| Formula | Symmetry | Functional | Density [g cm⁻³] | Energy relative to competing phases [meV per atom] | Cohesive energy of the solid [eV/atom] |
|---|---|---|---|---|---|
| BaCuCl3 | P21/c | r²SCAN+rVV10 | 4.00 | 28 | 4.10 |